{"formula": "the reaction BH3* → BH2* + H* on Ir(111) precovered with 1.9 acac per nm²", "case": "1.61 nm² cell, acac: acetylacetonate", "xc": "harmonic transition-state theory on optB88-vdW//rev-vdW-DF2", "remark": "the same calculation in rev-vdW-DF2 missed its lab check on clean surfaces' barriers; the saddle is mainly another motion than the bond's breaking; further bonds break past the saddle", "log10 k_fwd (s⁻¹) at 200 °C": 12.9, "log10 k_fwd (s⁻¹) at 300 °C": 12.9, "log10 k_fwd (s⁻¹) at 400 °C": 13.0, "log₁₀(k_−1/s⁻¹), reverse step, per site with θ = 1 for each reacting adsorbate, T = 300 °C": 12.4}
{"formula": "the reaction PF3* → PF2* + F* on Al-terminated NiAl(100)", "xc": "harmonic transition-state theory on RPBE//rev-vdW-DF2", "remark": "further bonds break past the saddle", "log10 k_fwd (s⁻¹) at 200 °C": 12.8, "log10 k_fwd (s⁻¹) at 300 °C": 12.9, "log10 k_fwd (s⁻¹) at 400 °C": 12.9, "log10 of the reactive uptake coefficient per gas-surface collision at T = 300 °C": 0.0}
{"formula": "the reaction OH* → H* + O* on Si-terminated tetragonal WSi2(112) precovered with 14.5 O per nm²", "case": "1.24 nm² cell", "xc": "harmonic transition-state theory on RPBE//rev-vdW-DF2", "remark": "the surface itself rearranges; the layer rearranges into a higher form than its reference, and a lower one may exist; the layer has a lower arrangement that the search missed; the layer rearranges into a lower form than its reference; may include a further rebuilding of the surface", "log10 k_fwd (s⁻¹) at 200 °C": -9.8, "log10 k_fwd (s⁻¹) at 300 °C": -5.9, "log10 k_fwd (s⁻¹) at 400 °C": -3.1}
{"formula": "CFO(ads) → CO(ads) + F(ads) on the Rh(100) surface", "xc": "harmonic transition-state theory on r2SCAN+rVV10//rev-vdW-DF2", "remark": "the same calculation in rev-vdW-DF2 missed its lab check on barriers; the saddle is mainly another motion than the bond's breaking", "log10 k_fwd (s⁻¹) at 200 °C": 6.9, "log10 k_fwd (s⁻¹) at 300 °C": 8.1, "log10 k_fwd (s⁻¹) at 400 °C": 9.0, "log₁₀(k_−1/s⁻¹), reverse step, per site with θ = 1 for each reacting adsorbate, T = 300 °C": -0.4}
{"formula": "CH3CH2I* → C2H5* + I* on Mo(110) precovered with 5.3 I/nm²", "case": "in-plane cell area 1.12 nm²", "xc": "harmonic transition-state theory on optB88-vdW//rev-vdW-DF2", "remark": "the same calculation in rev-vdW-DF2 missed its lab check on clean surfaces' barriers", "log10 k_fwd (s⁻¹) at 200 °C": 6.9, "log10 k_fwd (s⁻¹) at 300 °C": 7.9, "log10 k_fwd (s⁻¹) at 400 °C": 8.7}
{"formula": "CFO(ads) → CF(ads) + O(ads) on the Pt(111) surface", "xc": "harmonic transition-state theory on RPBE//rev-vdW-DF2", "log10 k_fwd (s⁻¹) at 200 °C": -15.9, "log10 k_fwd (s⁻¹) at 300 °C": -11.1, "log10 k_fwd (s⁻¹) at 400 °C": -7.7, "log₁₀(k_−1/s⁻¹), reverse step, per site with θ = 1 for each reacting adsorbate, T = 300 °C": -2.4}
{"formula": "bond scission in adsorbed CH3OH yielding CH2OH* + H* on the Si/Ti-terminated (131) plane of the C54 polymorph of TiSi2 (Miller indices for a < b < c)", "xc": "harmonic transition-state theory on r2SCAN+rVV10//rev-vdW-DF2", "remark": "the same calculation in rev-vdW-DF2 missed its lab check on barriers; the barrier may be too low, as DFT didn't follow the whole path", "log10 k_fwd (s⁻¹) at 200 °C": 1.3, "log10 k_fwd (s⁻¹) at 300 °C": 3.1, "log10 k_fwd (s⁻¹) at 400 °C": 4.3, "log₁₀(k_−1/s⁻¹), reverse step, per site with θ = 1 for each reacting adsorbate, T = 300 °C": 6.1, "log10 of the reactive uptake coefficient per gas-surface collision at T = 300 °C": -0.9}
{"formula": "reaction ZrF4* + AlI3* → AlFI3* + ZrF3* on Al-terminated D023-ZrAl3(110)", "xc": "harmonic transition-state theory on r2SCAN+rVV10//rev-vdW-DF2", "remark": "the same calculation in rev-vdW-DF2 missed its lab check on barriers; close to its periodic image, so may depend on the cell's size; further bonds break past the saddle", "log10 of the site-normalized forward rate constant in s⁻¹ at unit coverages, 200 °C": -2.2, "log10 of the site-normalized forward rate constant in s⁻¹ at unit coverages, 300 °C": 0.7, "log10 of the site-normalized forward rate constant in s⁻¹ at unit coverages, 400 °C": 2.7, "log₁₀(k_−1/s⁻¹), reverse step, per site with θ = 1 for each reacting adsorbate, T = 300 °C": 13.1}
{"formula": "elementary step MoO2Br2(ads) + H(ads) → MoO2Br(ads) + HBr(ads) on tetragonal MoSi2(112) (Si termination) precovered with 7.3 H nm⁻²", "case": "in-plane cell area 1.24 nm²", "xc": "harmonic transition-state theory on RPBE//rev-vdW-DF2", "remark": "the surface itself rearranges; the layer rearranges into a higher form than its reference, and a lower one may exist; may be too fast, as any rise to the separated fragments isn't counted", "log10 of the site-normalized forward rate constant in s⁻¹ at unit coverages, 200 °C": 3.1, "log10 of the site-normalized forward rate constant in s⁻¹ at unit coverages, 300 °C": 5.1, "log10 of the site-normalized forward rate constant in s⁻¹ at unit coverages, 400 °C": 6.5}
{"formula": "H transfer from adsorbed (CH3)2NNH2 to the surface, leaving adsorbed CH3N(CH2)NH2, on Ru(0001) already bearing 1.9 MeCp ligands per square nanometer", "case": "in-plane cell area 1.59 nm²", "xc": "harmonic transition-state theory on optB88-vdW//rev-vdW-DF2", "remark": "the same calculation in rev-vdW-DF2 missed its lab check on clean surfaces' barriers; may be too fast, as any rise to the separated fragments isn't counted", "log10 k_fwd (s⁻¹) at 200 °C": 6.6, "log10 k_fwd (s⁻¹) at 300 °C": 7.7, "log10 k_fwd (s⁻¹) at 400 °C": 8.4}
{"formula": "Ru(CO)5* → Ru(CO)4* + CO* on Ru-precovered, Al-terminated RuAl(100) (22.3 Ru/nm²)", "case": "in-plane cell area 1.61 nm²", "xc": "harmonic transition-state theory on optB88-vdW//rev-vdW-DF2", "remark": "the same calculation in rev-vdW-DF2 missed its lab check on clean surfaces' barriers; the program warned about an electronic state; an adsorbed state may be short-lived; it may split as it lands; the search may have missed a lower arrangement of the layer; no saddle was found on the path; may be too fast, as any rise to the separated fragments isn't counted", "log10 k_fwd (s⁻¹) at 200 °C": 11.5, "log10 k_fwd (s⁻¹) at 300 °C": 11.8, "log10 k_fwd (s⁻¹) at 400 °C": 12.0}
{"formula": "reaction NiCp(NO)* → Ni(cyclo[CCHCHCHCH])(NO)* + H* on Ni/Si-terminated NiSi(111) precovered with 2.6 Si per nm²", "case": "in-plane cell area 1.16 nm²", "xc": "harmonic transition-state theory on r2SCAN+rVV10//rev-vdW-DF2", "remark": "the same calculation in rev-vdW-DF2 missed its lab check on clean surfaces' barriers; an adsorbed state may be short-lived; may be too fast, as any rise to the separated fragments isn't counted", "log10 k_fwd (s⁻¹) at 200 °C": -0.8, "log10 k_fwd (s⁻¹) at 300 °C": 1.5, "log10 k_fwd (s⁻¹) at 400 °C": 3.2}
{"formula": "elementary step Al(CH3)I* → Al(CH3)* + I* on the Al/Cu-terminated θ-CuAl2(101) surface", "xc": "harmonic transition-state theory on RPBE//rev-vdW-DF2", "log10 k_fwd (s⁻¹) at 200 °C": 10.0, "log10 k_fwd (s⁻¹) at 300 °C": 10.4, "log10 k_fwd (s⁻¹) at 400 °C": 10.8, "log₁₀(k_−1/s⁻¹), reverse step, per site with θ = 1 for each reacting adsorbate, T = 300 °C": 8.5}
{"formula": "the reaction Hf(N(CH3)2)3(NH2)(Cp)* → Hf(HN(CH3)2)(N(CH3)2)2Cp(NH)* on Hf/N-terminated HfN(100)", "xc": "harmonic transition-state theory on rev-vdW-DF2", "remark": "this method missed its lab check on barriers; a much lower path may exist", "log10 k_fwd (s⁻¹) at 200 °C": -4.8, "log10 k_fwd (s⁻¹) at 300 °C": -1.5, "log10 k_fwd (s⁻¹) at 400 °C": 0.8, "decadic logarithm of the backward rate coefficient in s⁻¹ at 300 °C": -2.1}
{"formula": "the reaction SiH3Cl* → SiH2Cl* + H* on Sc/Si-terminated ScSi(010) (axes c < a < b)", "xc": "harmonic transition-state theory on rev-vdW-DF2", "remark": "this method missed its lab check on barriers; a lower path, on which other bonds change too, may exist; it probably has a faster way to split; only an estimate, as no saddle converged", "log10 k_fwd (s⁻¹) at 200 °C": 8.9, "log10 k_fwd (s⁻¹) at 300 °C": 9.6, "log10 k_fwd (s⁻¹) at 400 °C": 10.1, "log₁₀(k_−1/s⁻¹), reverse step, per site with θ = 1 for each reacting adsorbate, T = 300 °C": 4.0, "log10 of the reactive uptake coefficient per gas-surface collision at T = 300 °C": 0.0}
{"formula": "reaction Ta(HN(CH3)2)(N(CH3)2)3N* → Ta(N(CH3)2)3N* + HN(CH3)2* on N-terminated ε-TaN(10-11)", "xc": "harmonic transition-state theory on rev-vdW-DF2", "remark": "this method missed its lab check on barriers", "log10 k_fwd (s⁻¹) at 200 °C": 11.8, "log10 k_fwd (s⁻¹) at 300 °C": 12.2, "log10 k_fwd (s⁻¹) at 400 °C": 12.4, "log₁₀(k_−1/s⁻¹), reverse step, per site with θ = 1 for each reacting adsorbate, T = 300 °C": -5.3}